DFT results

- reduced-density amorphous InGaZnO$_4$ (ρ = 4.75 g cm⁻³), O atom (bonded to 2 In and 1 Zn; 3.36 Å from the defect) at an O vacancy holding one H (charge +1; as H on metal; the missing O was bonded to 2 In and 1 Ga; nearest metals Ga at 1.7 Å, In at 2.1 Å, Zn at 3.3 Å, In at 3.4 Å and In at 3.6 Å): HSE06 on r²SCAN geometries (remark: such values missed their lab check; a learned potential made the glass; includes a lasting rearrangement of the glass) ¹⁷O quadrupolar coupling constant C_Q -4.98 MHz